First-principles data

hexagonal RuZr2C in No. 194 by GGA-PBEsol => elastic stiffness c33 361.8 GPa, elastic stiffness c44 61.22 GPa, Poisson's ratio from the Hill-averaged bulk and shear moduli 0.308, vL (polycrystal) 6.095 km/s, transverse acoustic velocity vT in polycrystalline form 3.207 km/s, Debye temperature ΘD from the average sound velocity 431.1 K
L12 AuPd3 in No. 221 by EAM (force field) => ΔH_mix from the Fm-3m end members Pd and Au -29.40 meV atom⁻¹
beta-SrCN2 in R-3m by HSE06@PBE => calculated E_gap 4.4 eV
CaC2-type LaC2 by r²SCAN => a 3.954 Å, c lattice constant 6.574 Å, D_calc 5.264 g cm⁻³, average nearest-neighbor distance ⟨dNN⟩ 1.739 Å, min. C–1NN distance 1.287 Å, maximum distance from C to its first-shell neighbors 1.287 Å [experimental value: a = 3.94, c = 6.572 Å (body-centred tetragonal), density 5290 kg/m³ (CaC2 type)]